Computed values

Crystal & System & Method & Remark & Indium-115 quadrupolar coupling C_Q [MHz] \\
\hline
glassy InGaZnO4 & In atom (bonded to 6 O; 3.66 Å from the defect) at an O vacancy (charge 0; the missing O was bonded to 2 Ga and 1 Zn; nearest metals Ga at 2.3 Å, Zn at 2.7 Å, Ga at 3.1 Å, Ga at 3.2 Å and Zn at 3.5 Å) & LAK on r²SCAN geometries & such values missed their lab check, which had only other elements; a learned potential made the glass; includes a lasting rearrangement of the glass & 170 \\